Simulation summary

Compound  System  Theory  Remark  Result
a-In–Ga–Zn–O with cation ratio In:Ga:Zn = 1:1:2  O atom (bonded to 2 In and 2 Zn; 3.86 Å from the defect) at an O vacancy (charge 0; the missing O was bonded to 2 In and 1 Ga; nearest metals In at 2.0 Å, In at 2.4 Å, Ga at 2.6 Å, Zn at 3.1 Å and In at 3.8 Å)  HSE06 on r²SCAN geometries  such values missed their lab check; a learned potential made the glass  C_Q(¹⁷O) 3.34 MHz
gaseous BF3(NHMe2)  name: (dimethylamine)trifluoroboron  CCSD(T)//ωB97X-D3(BJ)  not checked against measurements  vertical ionisation energy (VIE) 12.47 eV; adiabatic ionisation potential (AIP) for forming the cation as weakly bound fragments 9.28 eV